Calculations on CrSb2S4Br (space group C2/m) with r2SCAN+rVV10 yield a net magnetization of 0.00 μB per atom.
Calculations on Na2AuGa intermetallic (space group P6_3/mmc) with DFT (r2SCAN) yield a volume of 21.9 Å³ per atom.
Calculations on LuAlO3 (space group R3c) with HSE06, on the structure from r2SCAN, of the electrons alone, at long wavelengths yield a refractive index n (HSE06) of 1.924 and a HSE06 birefringence of 0.036. As measured, LuAlO3 (Pnma) has a refractive index of 1.94 (single crystal, at 365 nm, Ce-activated).
With DFT (r2SCAN), we obtain for Li2CaSiO4 (space group I-42m) a K_0 of 103 GPa, a modulus of elasticity in shear of 60 GPa and a Young's modulus of 151 GPa.
Calculations on Hf3HF11 (space group P1) with DFT (r2SCAN) (remark: without LO-TO splitting) yield a top zone-centre optical mode of 1440 cm⁻¹.
With r2SCAN+rVV10, we obtain for Li3Ca2MgAs3 (space group R3m) (remark: without LO-TO splitting) a top zone-centre optical mode of 452 cm⁻¹.
Calculations on PtBrF (space group P3m1) with r2SCAN+rVV10 yield a formation enthalpy of -0.72 eV/atom.
With r2SCAN+rVV10, we obtain for YBH (space group Cmcm) a volume of 12.2 Å³ per atom.
Calculations on SrRu2Sb2 (strontium ruthenium antimonide) (space group I4/mmm) with DFT (r2SCAN) yield a total solar absorptance of a smooth, flat surface of 53 %, a plasmonic figure of merit −ε′/ε″ at 633 nm of 0.00, a reflectance R at λ = 633 nm of 46 %, a visible light transmittance of a film 10 nm thick of 30 %, a reflectance difference between polarizations at 633 nm of 9 points and an ω_p,mid/ω_p,max (principal values) of 0.72.
Calculations on Sc4Ge2C (space group I4/mmm) with DFT (r2SCAN) yield a volume of 19.0 Å³ per atom.
With phonons alone in PBEsol, at 300 K, we obtain for YCuIn intermetallic (space group P-62m) an electron mean free path at room temperature of 8.0 nm.
With hybrid DFT (HSE06), we obtain for Li2GeTeO6 (space group R3) a formation enthalpy of -1.62 eV/atom.
With r2SCAN+rVV10, we obtain for BaZnSi (space group P63/mmc) a mass per unit volume of 4.82 g/cm^3, a decomposition energy (negative if stable) of -23 meV per atom, an E_coh per atom of 3.38 eV/atom and a Fermi-level density of states of 0.22 per eV per atom.
With r2SCAN+rVV10, we obtain for Pt2GaAl3 (space group Immm) a total solar absorptance of a smooth, flat surface of 38 % and a mean absorption cross section per unit volume of a small sphere in water at wavelengths from 400 to 700 nm of 23.3 μm² per μm³.
Calculations on Cs2PoSe3 (space group Cm) with r2SCAN+rVV10 yield a volume of 37.2 Å³ per atom.
Calculations on CsCaI3 (cesium calcium iodide) (space group Cmcm) with r2SCAN+rVV10 yield a formation enthalpy of -1.85 eV/atom.
With r2SCAN, Reuss's bound at 300 K, we obtain for WReAl (space group P4/nmm) a r2SCAN Reuss-averaged bulk modulus at room temperature of 254.4 GPa.
Calculations on LiDyTi2O6 (lithium dysprosium titanium oxide) (space group Pmc2_1) with DFT (r2SCAN) yield an ε_s of 29.6.
Calculations on Cs2AgSbCl6 double perovskite with HSE06+D3 yield a calculated VBM–CBM gap of 2.16 eV.
With PBEsol, harmonic, we obtain for CsHoZnTe3 (space group Cmcm) a highest phonon frequency calculated with PBEsol of 193 cm⁻¹, a largest imaginary phonon frequency from PBEsol (shown as negative, 0 if none) of 0 cm⁻¹, a softest optical mode frequency at q = 0 in GGA-PBEsol (negative if unstable) of 24 cm⁻¹, a mean vibration frequency ⟨ω⟩ of cesium atoms with the PBEsol functional of 50 cm⁻¹, a 1D u_rms (Cs, 298 K, PBEsol) of 0.174 Å and a 1D u_rms (Cs, 0 K, PBEsol) of 0.0531 Å.
With r2SCAN+rVV10, we obtain for RbBiS2 (rubidium bismuth sulfide) (space group R-3m) a mass per unit volume of 5.25 g/cm^3, a decomposition energy (negative if stable) of -54 meV per atom and an E_coh per atom of 3.32 eV/atom.
With DFT (r2SCAN), we obtain for Tl2GeI4 (space group P2_12_12) a mean refractive index change per unit pressure of 176.95 10⁻³ per GPa, a highest photoelastic stress coefficient of 111.34 per TPa, a maximum acousto-optic figure of merit M_2 for longitudinal waves of 1310.24 10⁻¹⁵ s³/kg and a Brillouin figure (n⁷p²/ρv)_max of 6085.3 10⁻⁹ m² s/kg.
With TASK, we obtain for GaF3 (gallium fluoride) (space group Fd-3m) a calculated E_g^dir − E_g (TASK) of 0.16 eV.
Calculations on SrIn2 intermetallic (space group Imma) with DFT (r2SCAN) yield a formation enthalpy of -0.60 eV/atom.
With r2SCAN+D4, we obtain for HgBrF (space group Pmmn) (remark: without LO-TO splitting) a top zone-centre optical mode of 308 cm⁻¹.
Calculations on Sr6In4Pb (space group P4/mmm) with DFT (r2SCAN) yield a volume of 36.3 Å³ per atom.
Calculations on BaAuSnSb (barium gold tin antimonide) (space group Cmcm) with r2SCAN+rVV10 yield a formation enthalpy of -0.75 eV/atom.
With hybrid DFT (HSE06), we obtain for Zr2HS3Br3 (space group Cm) a calculated VBM–CBM gap of 2.03 eV.
With DFT (r2SCAN), we obtain for LiLaGe2 (lithium lanthanum germanide) (space group Pnma) a spin polarization P of the electric current (P < 0 for minority spin) of 0.0 %, a minimum plasma energy ħω_p over all directions of 1.55 eV, an ω_p (maximum over directions) of 2.64 eV, a ρλ product of 47.2 10⁻¹⁶ Ω m², a product of bulk resistivity and mean free path along the most favourable axis of 30.7 10⁻¹⁶ Ω m² and a resistivity times electron mean free path along the axis where the product is largest of 72.3 10⁻¹⁶ Ω m².
With r2SCAN+rVV10, we obtain for La4Pb3 (space group I-43d) a mass per unit volume of 8.14 g/cm^3, a decomposition energy (negative if stable) of -31 meV per atom, an E_coh per atom of 4.59 eV/atom and a Fermi-level density of states of 0.05 per eV per atom.
With phonons alone in r2SCAN, at 300 K, we obtain for PtTeSe (space group P-3m1) an electron mean free path λ at room temperature (r2SCAN) of 7.4 nm.
With DFT (r2SCAN), we obtain for LuWRe (space group Imma) a formation enthalpy of -0.16 eV/atom.